Simulation summary

formula & space group & theory & result \\
\hline
CsLa3CCl6 & C2/m & r²SCAN+rVV10 & avg. Bader vol. (Cs) 39.9 Å3; avg. Bader vol. (La) 22.1 Å3; avg. Bader vol. (C) 15.0 Å3; avg. Bader vol. (Cl) 33.0 Å3 \\
NaEr(SO$_{4}$)$_{2}$ & P2$_{1}$/m & r2SCAN & hole effective mass along [100] 1.8 m_e; hole effective mass perpendicular to the ab plane 30 m_e \\
samarium hydroxide sulfate & P2$_{1}$/c & r2SCAN & Pugh ratio (K/G) 2.41; speed of sound (longitudinal) 5.45 km s⁻¹; transverse sound velocity 2.81 km s⁻¹; Debye sound velocity v$_{D}$ 3.15 km s⁻¹; Debye temp. 420 K; κ$_{L}$,min 1.2 W m⁻¹ K⁻¹ \\
Hf$_{2}$CrZn & P4/mmm & r2SCAN & interband ε$_{2}$ at 0.5 eV 21; interband ε$_{2}$ at 0.75 eV 21; interband ε$_{2}$ at 1 eV 18; interband ε$_{2}$ at 1.25 eV 20; interband ε$_{2}$ at 1.5 eV 23; interband ε$_{2}$ at 2 eV 22 \\